Simulation summary

AlN(10-10) with one NH2 adsorbed at each top-layer Al site and one H at each top-layer N site, F atom (in F5W; bonded to W; accepting 2 H bonds from N; one of 4 alike) of reacted WF6 (split into F5H2NW (with NH2 from the slab, on N) and F (on Al)), coverage = 1.08/nm2 by r2SCAN+rVV10 (remark: other products may be lower) => fluorine–tungsten bond length 1.97 Å, shortest HB length r_HB (H to acceptor, accepted from N–H) 1.97 Å, height relative to the topmost heavy atom of the surface before adsorption 0.7 Å